Relaxed structures from a DFT study of the etch step O2(g) → 2 O (each on 3 Ta) (O2 breaking its O-O bond) on bare θ-TaN(0001), ending in Ta

They can include metastable forms and reference structures, such as a clean host or a free molecule. Learned potentials proposed many of the starting structures, and made any amorphous part.

A slab (N36O2Ta48, net moment 1.3 μB), relaxed in r2SCAN+rVV10 with the first 36 atoms held:
86
Lattice="10.1499 0 0 -5.0749 8.79 0 0 0 25" pbc="T T F"
Ta 0 0 6
Ta 5.075 0 6
Ta 2.537 1.465 6
Ta 7.612 1.465 6
Ta 0 2.93 6
Ta 5.075 2.93 6
Ta -2.537 4.395 6
Ta 2.537 4.395 6
Ta 0 5.86 6
Ta 5.075 5.86 6
Ta -2.537 7.325 6
Ta 2.537 7.325 6
N 3.383 0 7.44
N 8.458 0 7.44
N 0.846 1.465 7.44
N 5.921 1.465 7.44
N -1.692 2.93 7.44
N 3.383 2.93 7.44
N 0.846 4.395 7.44
N 5.921 4.395 7.44
N -1.692 5.86 7.44
N 3.383 5.86 7.44
N -4.229 7.325 7.44
N 0.846 7.325 7.44
Ta 0 0 8.88
Ta 5.075 0 8.88
Ta 2.537 1.465 8.88
Ta 7.612 1.465 8.88
Ta 0 2.93 8.88
Ta 5.075 2.93 8.88
Ta -2.537 4.395 8.88
Ta 2.537 4.395 8.88
Ta 0 5.86 8.88
Ta 5.075 5.86 8.88
Ta -2.537 7.325 8.88
Ta 2.537 7.325 8.88
N 3.381 0.001 10.322
N 8.458 -0.001 10.324
N 0.843 1.467 10.322
N 5.92 1.464 10.324
N -1.692 2.929 10.323
N 3.383 2.931 10.323
N 0.846 4.395 10.324
N 5.924 4.394 10.323
N -1.691 5.86 10.324
N 3.385 5.858 10.322
N -4.228 7.325 10.323
N 0.846 7.325 10.321
Ta -0.001 0 11.768
Ta 2.533 1.47 11.768
Ta 7.611 1.462 11.769
Ta -0.004 2.93 11.772
Ta 5.075 2.93 11.769
Ta -2.535 4.391 11.772
Ta 2.542 4.396 11.768
Ta 0.003 5.864 11.766
Ta 5.082 5.858 11.769
Ta -2.538 7.33 11.768
Ta 2.538 7.321 11.766
Ta -0.003 8.788 11.766
N 3.376 0.006 13.18
N 0.838 1.465 13.179
N 5.916 1.461 13.178
N 3.385 2.936 13.178
N 8.452 2.919 13.185
N 0.852 4.406 13.182
N 5.925 4.389 13.179
N -1.684 5.871 13.182
N 3.392 5.856 13.18
N -4.225 7.33 13.178
N 0.847 7.327 13.177
N 3.381 8.784 13.178
Ta 5.084 0.026 14.63
Ta 2.55 1.442 14.633
Ta 7.61 1.461 14.648
Ta 5.055 2.925 14.647
Ta 5.048 5.86 14.634
Ta 2.556 7.346 14.631
Ta 5.081 8.77 14.647
Ta 0.013 2.905 14.661
Ta 2.516 4.4 14.665
Ta 7.584 4.394 14.661
Ta 0.007 5.872 14.658
Ta -2.522 7.309 14.664
O 0.819 4.34 15.823
O -1.725 5.809 15.824

A slab (N36O2Ta48, net moment 1.2 μB), relaxed in r2SCAN+rVV10 with the first 36 atoms held:
86
Lattice="10.1499 0 0 -5.0749 8.79 0 0 0 25" pbc="T T F"
Ta 0 0 6
Ta 5.075 0 6
Ta 2.537 1.465 6
Ta 7.612 1.465 6
Ta 0 2.93 6
Ta 5.075 2.93 6
Ta -2.537 4.395 6
Ta 2.537 4.395 6
Ta 0 5.86 6
Ta 5.075 5.86 6
Ta -2.537 7.325 6
Ta 2.537 7.325 6
N 3.383 0 7.44
N 8.458 0 7.44
N 0.846 1.465 7.44
N 5.921 1.465 7.44
N -1.692 2.93 7.44
N 3.383 2.93 7.44
N 0.846 4.395 7.44
N 5.921 4.395 7.44
N -1.692 5.86 7.44
N 3.383 5.86 7.44
N -4.229 7.325 7.44
N 0.846 7.325 7.44
Ta 0 0 8.88
Ta 5.075 0 8.88
Ta 2.537 1.465 8.88
Ta 7.612 1.465 8.88
Ta 0 2.93 8.88
Ta 5.075 2.93 8.88
Ta -2.537 4.395 8.88
Ta 2.537 4.395 8.88
Ta 0 5.86 8.88
Ta 5.075 5.86 8.88
Ta -2.537 7.325 8.88
Ta 2.537 7.325 8.88
N 3.383 0.001 10.323
N 8.458 -0.001 10.323
N 0.846 1.465 10.324
N 5.924 1.464 10.322
N -1.691 2.93 10.324
N 3.385 2.929 10.322
N 0.846 4.395 10.321
N 5.922 4.395 10.323
N -1.694 5.861 10.322
N 3.383 5.859 10.324
N 0.845 7.324 10.324
N 5.918 7.327 10.323
Ta 5.075 -0.001 11.768
Ta 10.145 0 11.772
Ta 2.542 1.466 11.768
Ta 7.615 1.461 11.772
Ta 0.002 2.934 11.766
Ta 5.082 2.928 11.769
Ta -2.538 4.4 11.768
Ta 2.538 4.391 11.767
Ta -0.003 5.859 11.766
Ta 5.074 5.86 11.768
Ta -2.542 7.33 11.769
Ta 2.536 7.322 11.769
N 3.385 0.006 13.178
N 0.851 1.476 13.182
N 5.925 1.459 13.179
N -1.685 2.941 13.182
N 3.392 2.926 13.18
N 0.847 4.398 13.176
N 5.925 4.4 13.178
N -1.699 5.866 13.18
N 3.381 5.854 13.178
N 0.842 7.32 13.178
N 5.913 7.325 13.179
N 3.377 8.78 13.185
Ta 5.048 2.93 14.634
Ta 2.556 4.416 14.63
Ta 5.081 5.841 14.646
Ta 0.009 5.887 14.63
Ta -2.524 7.302 14.633
Ta 2.535 7.321 14.648
Ta -0.02 8.786 14.646
Ta 2.516 1.471 14.664
Ta 7.584 1.464 14.661
Ta 0.007 2.942 14.658
Ta -2.522 4.379 14.664
Ta 5.088 8.765 14.661
O 0.819 1.411 15.823
O 8.425 2.88 15.823
